| crystal | case | theory | remark | Fermi contact hyperfine constant of ⁷⁵As [MHz] | ⁷⁵As dipolar hyperfine coupling A_dip (A∥ = A_iso + 2A_dip) [MHz] |
|---|---|---|---|---|---|
| zinc-blende GaAs | O dopant on an As site, charge 0, spin 1/2, about C3v symmetry, nucleus: As with 4 Ga at 2.45 to 2.46 Å, 10.08 Å from the atom with the most spin, mean of 3 alike | DD-PBE0 on HSE06 geometries | this charge is never the stable one; the isotropic part lacks core polarization | 12.2 | -0.30 |